Compound & Symmetry & System & Method & DOS within ~0.4 eV of EF [states/eV per atom] \\
\hline
SnCuAg2Se4 & I-4, tetragonal & neutral Ag_i, 32-atom supercell & HISS & 0.406 \\
Ga3Au4Ba2Sb & P-4m2, tetragonal & - & DFT-r2SCAN & 0.466 \\